Cs2NaFe3O6 in P21 was studied in r2SCAN, where its largest atomic moment equals 3.53 μB, its magnetisation equals 0.00 T and its lead of parallel spins over the best other order equals -469 meV per magnetic atom.
Within r2SCAN+rVV10, AgPbAuO$_2$ in C2/c is found to have a formation energy of -0.6 eV/atom.
Sr$_3$CaHfO$_6$ in R$\bar{3}$c (compare: mixture) was studied in PBE, where its volume in PBE equals 15.54 Å³ per atom and its formation energy in PBE equals -2.998 eV per atom.
Within r2SCAN, Bi7O12 in R-3 is found to have a volume of 16 Å³/atom.
Within r2SCAN+rVV10, RhTe$_6$I$_3$ in R$\bar{3}$c is found to have a density of 6.04 g/cm³, an energy above competing phases of -38 meV/atom and a cohesive energy of 2.76 eV/atom.
Within r2SCAN, Sr2FeCuP2F2 in Pccm is found to have a net magnetic moment of 0.0 μB/atom.
Within HSE06, NaAu$_3$Hf$_3$O$_8$ in R$\bar{3}$m is found to have a calculated band gap of 3.4 eV.
Within r2SCAN, PtAlSi in F$\bar{4}$3m is found to have a density of 8.52 g/cm³, a cohesive energy of 5.44 eV/atom and a states at Fermi level of 0.30 per eV per atom.